Simulation summary

CsBrCl4 (P-1, #2) was studied in r2SCAN+rVV10, where its formation enthalpy equals -0.9 eV/atom.

Within rev-vdW-DF2, AsBrCl4 (P-43m, #215) is found to have a volume of 34 A^3/atom.

Within GGA-PBEsol, NbSiAs (P4/nmm, #129) is found to have a phonon-limited resistivity along the most conductive direction at 300 K of 34.97 μΩ-cm, a ratio of the resistivity along the least conductive direction to that along the most conductive of 1.39, an electron-phonon resistivity at 77 K in the Ziman approximation of 4.93 μΩ-cm, a phonon-limited temperature coefficient of resistivity α (300 K) of 0.38 % per K, an electron mean free time in the Drude model at 300 K of 27.8 fs and an unscreened plasma energy ħω_p calculated with the PBEsol functional of 2.14 eV.

Within r2SCAN meta-GGA, Sc2Zr2MoTc7 (Cm, #8) is found to have a calculated density of 8.56 g/cm3, an energy relative to competing phases of 7 meV per atom, an atomisation energy per atom of 6.06 eV/atom and a density of states at the Fermi level of 1.05 per eV per atom.

Within HSE06+D3, BiSbTe3 (R3m, #160) is found to have a calculated smallest direct band-gap energy Eg,dir of 0.42 eV, a calculated density of 7.55 g/cm3 and an energy relative to competing phases of 2 meV per atom.

Rb2AlH5 (P4/mmm, #123) was studied in r2SCAN meta-GGA, where its calculated density equals 2.43 g/cm3, its energy relative to competing phases equals -6 meV per atom and its atomisation energy per atom equals 2.41 eV/atom.

LuSeS2 (Cmcm, #63) was studied in vdW-DF3-opt2, where its volume equals 20 A^3/atom.

spinel MgRh2O4 was studied in r2SCAN meta-GGA, where its electronic part of the relative permittivity at the r²SCAN level equals 6.08.

orthorhombic GeSe was studied in r2SCAN+rVV10, where its larger of the average electron and hole effective masses equals 1.03 mₑ.

Within r2SCAN meta-GGA, B4SeS3 (P3m1) is found to have an electron effective mass of 0.46 mₑ.

Within r2SCAN meta-GGA, Rb2TlSn3F9 (Pm, #6) is found to have a formation enthalpy of -2.5 eV/atom.

CuHgSeCl (Pbam, #55) was studied in HSE06 hybrid DFT, where its calculated smallest direct band-gap energy Eg,dir equals 1.57 eV.